DFT results

compound & case & theory & remark & result \\
\hline
H elimination step Mo(N(CH₃)₂)4(ad) → Mo(CH₃NCH₂)(N(CH₃)₂)3(ad) + H(ad) on Si-modified Mo(110) (14.3 Si adatoms/nm²) & in-plane cell area 1.75 nm² & RPBE//rev-vdW-DF2 & this method puts whole depositions too far uphill; includes a transfer of charge that depends on the cell, and is probably overstated; an adsorbed state may be short-lived; the surface itself rearranges & reaction energy with each species adsorbed separately 0.18 eV \\
amorphous SiO₂ dried to 1.4 free OH per nm², with strained Si atoms exposed & reaction Ru(tmm)(CO)3 → Ru(tmm)(CO)2* + CO (Ru(tmm)(CO)3 = tricarbonyl(trimethylenemethane)ruthenium) at a full inhibitor layer of aniline (bound by aniline → C6H6N* + H*; 1.4 per nm²), less one molecule per cell,, A = 1.45 nm² per cell & ωB97M-V//r²SCAN+rVV10 & not checked against measurements; one patch of a glass that a learned potential made; the slab has a lower form & reaction energy with the products still adsorbed, referenced to the separated reactants 0.20 eV; E(separated products) − E(separated reactants) 0.38 eV \\
amorphous Al2O3 with 7.2 OH per nm² & reaction Mo(CO)6 → Mo(CO)5* + CO at a full inhibitor layer of bis(dimethylamino)dimethylsilane (bound by SiMe2(NMe2)2 + H* → SiC4H12N* + C2H7N; 1.8 per nm²), less one molecule per cell,, 1.11 nm² cell & r²SCAN+rVV10 & not checked against measurements; one patch of a glass that a learned potential made; the slab has a lower form & reaction energy with the products still adsorbed, referenced to the separated reactants -0.41 eV; E(separated products) − E(separated reactants) -0.17 eV \\
loss of one O atom from adsorbed WO₂I₂ to the surface, forming WOI₂* and O*, on Si-terminated WSi₂(112) in the tetragonal phase & - & rev-vdW-DF2 & this method puts whole depositions too far uphill; the surface itself rearranges & reaction energy with each species adsorbed separately -0.28 eV \\
loss of one H atom from adsorbed CH₃NH₂ to the surface, forming CH₃NH* and H*, on Si-terminated MoSi₂(112) in the tetragonal phase & - & optB88-vdW//rev-vdW-DF2 & not checked against measurements & reaction energy with each species adsorbed separately -0.54 eV \\
decomposition of adsorbed Hf(NH)Cl₃ to adsorbed HfCl₃ and adsorbed NH on Hf/N-terminated HfN(100) & - & RPBE//rev-vdW-DF2 & this method puts whole depositions too far uphill; the program warned about an electronic state & reaction energy with each species adsorbed separately 2.02 eV \\
reaction Ir(acac)(CO)2* + H* → Ir(CO)2* + Hacac* on Al/Ir-terminated IrAl(110) & Hacac: acetylacetone (enol), acac: acetylacetonate & RPBE//rev-vdW-DF2 & this method puts whole depositions too far uphill & reaction energy with each species adsorbed separately 0.31 eV \\
WOBr* dissociation to WBr* + O* at the (110) surface of tungsten & - & r²SCAN+rVV10//rev-vdW-DF2 & this method puts whole depositions too far uphill & reaction energy with each species adsorbed separately -0.02 eV \\
the reaction CH2NC(CH3)NC* → CHNC(CH3)NC* + H* on Co(0001) & - & RPBE//rev-vdW-DF2 & not checked against measurements & reaction energy with each species adsorbed separately -0.25 eV \\
the reaction CH2C(O)CHC(CH2)O* → CH2CCHC(CH2)O* + O* on Ni/Si-terminated NiSi(010) (axes b < a < c) & - & optB88-vdW//rev-vdW-DF2 & not checked against measurements & reaction energy with each species adsorbed separately -0.75 eV \\
step in which adsorbed MoI₄ and adsorbed SiI₃ react to give adsorbed MoI₃ and adsorbed SiI₄ on Si-terminated Mo₅Si₃(110) & - & r²SCAN+rVV10//rev-vdW-DF2 & this method puts whole depositions too far uphill & reaction energy with each species adsorbed separately -2.20 eV \\
mono-H-terminated Si(111), one H per top-layer Si & etch step (*Si)3SiH + Br2(g) → (*Si)2SiHBr + *SiBr (Br2 breaking the Si-Si back bond), surface area of 1.15 nm² per cell & HSE06-D3(BJ)//r²SCAN+rVV10 & not checked against measurements; a ligand bridges two atoms, which the equation doesn't show; other bonds change too & energy of reaction, separated reactants to product 0.19 eV \\
cyclo[CCCH₂CH₂CCCH₂CH](ads) + O(ads) → cyclo[CCCH₂CHCCCHCH₂](ads) + OH(ads) on Rh(211) & - & rev-vdW-DF2 & not checked against measurements & reaction energy with each species adsorbed separately -0.19 eV \\
clean TiN(100) & reaction MoCl5 → MoCl5* (between the inhibitors) at a full inhibitor layer of aniline (bound by aniline → C6H6N* + ½ H2; 4.5 per nm²), A = 1.78 nm² per cell & optB88-vdW//r²SCAN+rVV10 & not checked against measurements & reaction energy with the products still adsorbed, referenced to the separated reactants -1.42 eV \\
elementary step CH₃NH₂* → CH₃NH* + H* at the Al/Co-terminated (110) surface of CoAl & - & rev-vdW-DF2 & not checked against measurements & reaction energy with each species adsorbed separately -0.36 eV \\
reaction HCl* → Cl* + H* on Si-terminated TiSi(210) (axes b < c < a) & - & rev-vdW-DF2 & not checked against measurements & reaction energy with each species adsorbed separately -1.24 eV \\
amorphous HfO₂ with 6.7 OH per 100 Å² of surface & reaction [C4H9S]* + HfI4 → I* + [C4H9S]HfI3 at a full inhibitor layer of butanethiol (bound by BuSH + OH* → C4H9S* + H2O; 3.3 per nm²), less one molecule per cell,, A = 1.19 nm² per cell & optB88-vdW//r²SCAN+rVV10 & not checked against measurements; one patch of a glass that a learned potential made & E(separated products) − E(separated reactants) 0.31 eV \\
the reaction SiICH2CHCH2* → SiCH2CHCH2* + I* on Si-terminated NiSi2(111) & - & optB88-vdW//rev-vdW-DF2 & not checked against measurements & reaction energy with each species adsorbed separately -0.05 eV \\
surface reaction C₂H₅* → C₂H₄* + H* on the Si-terminated PtSi(011) surface (axes b < a < c) & - & RPBE//rev-vdW-DF2 & not checked against measurements & reaction energy with each species adsorbed separately -0.13 eV \\
Cu(111) (clean surface) & reaction triazole → C2H2N3* + H* (by C-H scission; triazole = 1,2,4-triazole), A = 0.88 nm² per cell & r²SCAN+rVV10 & not checked against measurements & reaction energy with the products still adsorbed, referenced to the separated reactants -0.90 eV \\
elementary step *Al(N(CH₃)₂) → *Al + *N(CH₃)₂ on the Al termination of Al₃Ta(110) & - & RPBE//rev-vdW-DF2 & this method puts whole depositions too far uphill & reaction energy with each species adsorbed separately -0.41 eV \\
CCHCH₂CCCHCHC* dissociation to CCHCHCCCH₂CC* + H* at the (211) surface of iridium & - & rev-vdW-DF2 & not checked against measurements & reaction energy with each species adsorbed separately 0.15 eV \\
surface reaction Si₃H₈* + Br* → SiH₃SiH₂SiH₂* + HBr* on the Si-terminated (111) surface of C54 TiSi₂ & - & rev-vdW-DF2 & not checked against measurements & reaction energy with each species adsorbed separately 0.77 eV \\
reaction O2* → 2 O* on Sc/Si-terminated ScSi(010) (axes c < a < b) & - & r²SCAN+rVV10//rev-vdW-DF2 & not checked against measurements; the program warned about an electronic state & reaction energy with each species adsorbed separately -4.09 eV \\